Computed values

According to binary-encounter-Bethe (BEB) theory on G0W0 levels//ωB97X-D3(BJ), gaseous MnCl(CO)4 (name: tetracarbonylchloromanganese) (remark: not checked against measurements) has an electron-impact ionization rate constant (Maxwellian EEDF, Te = 2 eV) of 4.2e-16 m³/s, an electron-impact ionization rate constant (Maxwellian EEDF, Te = 3 eV) of 3.2e-15 m³/s, an electron-impact ionization rate constant (Maxwellian EEDF, Te = 5 eV) of 2.1e-14 m³/s and an electron-impact ionization rate constant (Maxwellian EEDF, Te = 10 eV) of 1.1e-13 m³/s.